Computed values

Within LAK on r²SCAN geometries, an In atom (bonded to 5 O at 2.07 to 2.21 Å) in underdense amorphous InGaZnO4 of density 5.53 g/cm³ (quenched, defect-free, sample ID 7) (remark: such values missed their lab check, which had only other elements; a learned potential made the glass) is found to have a C_Q(¹¹⁵In) of 405 MHz.

Within LAK on r²SCAN geometries, an In atom (bonded to 5 O; 3.33 Å from the defect) at an O vacancy holding one H (charge -1; as H on metal; the missing O was bonded to 3 In; nearest metals In at 2.0 Å, In at 2.0 Å, In at 2.2 Å, In at 3.3 Å and In at 3.8 Å) in amorphous InZnO_x (In/Zn = 2/1) (remark: such values missed their lab check, which had only other elements; a learned potential made the glass; the structure isn't a minimum in HSE06; it may ionize in a larger cell; metals trap two of the electrons, and in HSE06 such forms are almost never as stable as charge +1; includes a lasting rearrangement of the glass) is found to have a C_Q(¹¹⁵In) of -129 MHz.